First-principles data

According to r2SCAN, Be6ScC4 [R-3m] has a density of 2.84 g cm⁻³, an energy above the convex hull of competing phases of 49 meV/atom, an atomisation energy per atom of 5.52 eV/atom and a N(EF) of 0.17 per eV per atom.
At the r2SCAN level, Si16C15N [I-43m] shows a compression modulus of 229 GPa.
According to PBEsol, Sc3B4Se [R-3m] has a net magnetic moment μ of 0.0 μB/atom.
According to r2SCAN+rVV10, from the optical spectrum, LiSc2HfO2N2 [R-3m] has an intraband plasma energy ħω_p of 3.93 eV.
At the r2SCAN level, Ag4Au4Cd [I4/mmm] shows a shear modulus of 27 GPa and an elastic modulus of 76 GPa.
At the r2SCAN, for the best-conducting or the mean polarisation level, Hf2MgYN4 [Imma] shows a lowest plasmon energy for the electric field along the most conductive direction or averaged over directions of 1.91 eV.
At the r2SCAN+rVV10 level, Zn2HgSe3 [I-4m2] shows a shear modulus of 22 GPa and an elastic modulus of 58 GPa.
According to r2SCAN, AlSb [F-43m] (carriers: holes, per-atom: 0.1) has a superconducting Tc at 0.1 holes/atom (r2SCAN) of 0.3 K, a Tc (anisotropic, r2SCAN, 0.1 holes/atom) of 0.3 K, a λ (r2SCAN, 0.1 holes/atom) of 0.36 and a logarithmic average frequency of the Eliashberg function α²F(ω) from r2SCAN with 0.1 doped holes per atom of 14.3 meV.
At the r2SCAN+DMFT at 600 K with no U on the anions level, WV2O6 [P321] (double counting: following, bands: r2scan, kelvin: 600, wavelength: 633) shows a R(633 nm) from DMFT of 20 %, an optical absorption coefficient α at λ = 633 nm (DMFT) of 8.6 per μm, a DMFT absorption onset (α = 5 μm⁻¹) in the insulating state of 0.7 eV and an α_sol (200 nm film, DMFT) of 81 %.
At the Boltzmann transport with scattering in proportion to the density of states (r2SCAN's bands fitted to HSE06's, with spin-orbit coupling) level, pyrite-type MgTe2 (temperature: 600, bands: hse06, doping: 21) shows a S (n-type, 10²¹ cm⁻³, 600 K, 1/τ ∝ DOS) of -18 μV K⁻¹ and a p-type Seebeck coefficient S (p = 10²¹ cm⁻³, T = 600 K, τ⁻¹ ∝ DOS) of 66 μV K⁻¹.
At the r2SCAN level, AgSbTeO6 [Pna21] shows a compression modulus of 121 GPa.
At the r2SCAN level, Sn3In3Li2 [I-4m2] shows a density of 5.33 g cm⁻³, an energy above the convex hull of competing phases of 13 meV/atom, an atomisation energy per atom of 2.72 eV/atom and a N(EF) of 0.26 per eV per atom.
At the Boltzmann equation in r2SCAN level, Gd3Mg2AlSi2O12 [I41/acd] (temperature: 300) (remark: without scattering by spins) shows an average lattice thermal conductivity at room temperature (r2SCAN) of 6 W/m·K, a minimum over directions of the lattice thermal conductivity κl at room temperature from r2SCAN Boltzmann transport of 5.56 W/m·K and a highest-to-lowest directional ratio of lattice thermal conductivity κl at room temperature obtained by solving the BTE with r2SCAN force constants of 1.12.
At the r2SCAN level, Li2LaAlSe4 [I-42m] shows an electronic dielectric constant of 6.17, a frequency of the lowest Γ-point optical mode of 83 1/cm, a top of the phonon spectrum at Γ with the LO–TO correction applied of 407 1/cm and an average polar-mode frequency ⟨ω⟩ of 100 1/cm.
At the r2SCAN level, Ga4In2Li [Fmmm] shows a calculated bandgap of 0.0 eV.
According to r2SCAN+rVV10, ZnPrRbS3 [Pnma] (remark: 4f moments left out) has a net magnetic moment μ of 0.0 μB/atom.
According to PBEsol, V4TiC4 [C2/m] has a compression modulus of 240 GPa.
According to an independent-particle absorption spectrum (r2SCAN+U, shifted to G0W0's gap), MoO3 [R3c] (gap: G0W0, wavelength: 193, thickness: 500) has a calculated offset of the absorption edge above Eg of 0.15 eV, a n at 193 nm of 1.62 and a double refraction for 193 nm light of 0.737. Measurements on MoO3 (Pnma) find a refractive index of 2.3.
At the r2SCAN level, Zn2CaGe2 [I4/mmm] shows a ΔHf of -0.4 eV/atom.
According to r2SCAN, Ca2Sr3Ge [P4132] (remark: the magnetic order is undecided) has a largest local moment of 0.16 μ_B, a magnetisation μ0M of 0.05 T and an absolute DOS spin polarization at EF of 59 %.
At the optB86b-vdW level, S [P3221] shows a density of 2.26 g cm⁻³ and an energy above the convex hull of competing phases of 17 meV/atom. When S (octahedral (orthorhombic), Fddd) is measured, the density is 2.07 g/cm³ (273 K).
At the r2SCAN level, CdBi3Ba4O12 [R-3c] (wavelength: 555, thickness: 200) shows a 555 nm reflectivity contrast between light polarizations of 1 points.
At the r2SCAN level, TaNd4N5(31-2) surface [C2/m] shows a vacuum work function of 1.8 eV.
At the HSE06 level, alpha-As2Te3 shows a calculated bandgap of 0.6 eV. Measurements on it find a band gap of 1.0 eV (monoclinic, 0 K).
According to phonons alone in r2SCAN, at 300 K, Be2TiScGe2 [P-3m1] (spin-orbit: if heavy) has a resistivity due to electron-phonon scattering at room temperature of 19.16 μΩ·cm and an electron MFP at room temperature (r²SCAN, incl. SOC correction if any) of 8.2 nm.
According to the Boltzmann equation for a metal (on r2SCAN's electron-phonon coupling, with PBEsol's spin-orbit correction), HfAs [R3m] (spin-orbit: if heavy) has a r2SCAN electron-phonon resistivity at room temperature, SOC-corrected where applicable of 53.90 μΩ·cm, a phonon-limited resistivity at room temperature along the most conductive direction (r2SCAN, with any spin-orbit correction) of 48.94 μΩ·cm, a resistivity anisotropy ρ_max/ρ_min (r2SCAN, with any spin-orbit correction) of 1.38, an electron MFP at room temperature (r²SCAN, incl. SOC correction if any) of 14.7 nm, a Drude relaxation time at room temperature of 37.6 fs and a 300 K resistivity of 8-nm-wide square nanowires from r2SCAN, corrected for spin-orbit interaction where applicable of 125.1 μΩ·cm.
According to Meep, on r2SCAN+U with the gap of HSE06, Ti2Si2O7 [C2/m] has a wire grid polarizer contrast ratio at 248 nm of 1.3 dB and a WGP transmittance at 248 nm of 94 %.
According to r2SCAN+D4, Ga4O11As2 [P1] has a ΔHf of -1.7 eV/atom.
At the HSE06+D3 level, GaSBr [P3m1] shows a ΔHf of -0.9 eV/atom.
At the Boltzmann equation in r2SCAN+U level, Mn2Ge3O8 [C2/m] shows a wave-like tunneling fraction of the lattice thermal conductivity at room temperature from the Boltzmann transport equation with r2SCAN+U of 3.78 % and a r2SCAN+U average phonon linewidth-to-frequency ratio at room temperature of 1.7 %.
At the Boltzmann equation in r2SCAN+rVV10 level, AuBa2P [Cmcm] (remark: without scattering by electrons) shows a highest-to-lowest directional ratio of lattice thermal conductivity κl at room temperature obtained by solving the BTE with r2SCAN force constants of 3.86, a minimum over directions of the lattice thermal conductivity κl at room temperature from r2SCAN Boltzmann transport of 0.60 W/m·K and a lattice thermal conductivity (κxx + κyy + κzz)/3 at room temperature (r2SCAN, BTE) of 1.65 W/m·K.
At the HSE06 level, Ta2Ti2O9 [C2/m] shows a calculated minimum direct energy gap of 3.87 eV, a density of 6.08 g cm⁻³ and an energy above the convex hull of competing phases of 11 meV/atom.